Computed values

amorphous SiO2 with 4.1 OH/nm², reaction O-H* + MoO2Cl2 → O-MoO2Cl* + HCl at a full inhibitor layer of hexamethyldisilazane (bound by SiMe3(NHSiMe3) + H* → SiC3H9* + SiC3H11N; 2.8 per nm²), 1.45 nm² cell by optB88-vdW//r2SCAN+rVV10 (remark: not checked against measurements; one patch of a glass that a learned potential made; the slab has a lower form) -> saddle-point energy relative to the isolated reactants 0.72 eV, activation energy from the adsorbed state 1.26 eV, ΔE_rxn (separated reactants → adsorbed products) 0.07 eV, reaction energy including product desorption, relative to the separated reactants 0.28 eV